Simulation summary

ordered MoS0.5SeTe0.5 (space group P3m1, no. 156); HSE06+D3(BJ)-ATM; calculated smallest direct gap 1.219 eV
NbSbO5 (space group Cc), -1.6% biaxial strain in the (001) plane; HSE06@PBE; calculated smallest direct gap 3.909 eV